SnSi2CGe2 (P3m1), -3% uniaxial strain along [0001]; rSCAN; computed band gap: 0.0 eV
O6ScSn2Ta (P4/mmm, #123); DFT-PBE; density: 6.834 g/cm³; mean distance to the nearest neighbour: 2.150 Å; lattice constant a: 4.065 Å; lattice constant c: 8.223 Å; mean distance from the Sc site to its 6 nearest neighbours: 2.066 Å
AlCNb2 (R-3m, #166); LAK; density of states within about 0.2 eV of the Fermi level: 0.561 states/eV per atom; mean Fermi velocity: 4.303 10⁵ m/s
Nb3NiZn (I4mm, #107), ε_[100] = +0.8%, uniaxial; DFT-PBE; density of states within about 0.2 eV of the Fermi level: 0.699 states/eV per atom; energy relative to the unstrained cell: 0.297 meV/atom; uniaxial stress, positive in tension: 0.969 GPa
ordered Sn0.25Si0.75O2 (Cmmm, #65), ε_[100] = +2.4%, uniaxial; GW (G₀W₀@PBE); computed smallest direct gap: 5.583 eV
Mg2O4Ru (Cmce, #64); DFT-PBE (remark: doubtful: the run may have ended in a false, metastable or unconverged electronic or spin state); density of states within about 0.4 eV of the Fermi level: 0.729 states/eV per atom; largest spin moment on one atom: 0.010 μB
CdCu2O4W (I4mm, #107); PET-MAD-S 1.6 (machine-learned potential); volume: 17 Å³ per atom
MgCd2ZnS4 (P3m1), -2.4% uniaxial strain along [11-20]; DFT-PBEsol; lowest optical phonon at the zone centre (negative if imaginary): 34.28 cm⁻¹; mean electronic relative permittivity: 5.607; long-wavelength refractive index (mean over directions): 2.368
Fe2Co6NiSi3 (I4/mmm); vdW-DF-cx (remark: doubtful: it includes the strain energy of another functional's geometry); energy of formation: -0.4 eV per atom
BiO2Y2 (I4/mmm, #139), biaxial ε_∥ = +0.75%, (001) plane; DFT (LDA); energy relative to the unstrained cell: 1.336 meV/atom; mean in-plane stress, positive in tension: 1.515 GPa
C7Mo6W (Cm, #8), biaxial ε_∥ = -2%, (100) plane; DFT-PBE; longest distance from W to its first shell of neighbours: 2.216 Å; strain normal to the (100) plane: 1.051 %
Ga2IP (P3m1, #156); DFT (LDA) (remark: doubtful); density of states within about 0.4 eV of the Fermi level: 0.040 states/eV per atom